First-principles data

When Ta3Te2 in C2/m is calculated with r²SCAN+rVV10, the shear modulus is 26 GPa and the Young's modulus is 66 GPa.

We ran r²SCAN+rVV10 on KCuZrS3 in Cmcm and found that its shear modulus is 31 GPa and its Young's modulus is 76 GPa.

When KYCdSeS₂ in R3m is calculated with r²SCAN+rVV10, the shear modulus is 21 GPa and the Young's modulus is 54 GPa.

We ran r2SCAN on X1-Y₂SiO₅ and found that its shear modulus is 63 GPa and its Young's modulus is 166 GPa. Experimentally, Y2SiO5 (X2, C2/c) has a shear modulus of 47 GPa (ceramic). Experimentally, Y2SiO5 (phase not stated) has a Young's modulus of 123 GPa.

When ScZrBi₂ in Pmma is calculated with r²SCAN+rVV10, the shear modulus is 42 GPa and the Young's modulus is 106 GPa.

When CsRbAg₂PdTe₃ in P2₁/m is calculated with r2SCAN, the shear modulus is 9 GPa and the Young's modulus is 25 GPa.

When KTl₃Bi₂O₂(BO₃)₂ in P1 is calculated with r2SCAN, the shear modulus is 11 GPa and the Young's modulus is 29 GPa.

We ran r²SCAN+rVV10 on CoZr16Br31 in R3m and found that its shear modulus is 22 GPa and its Young's modulus is 54 GPa.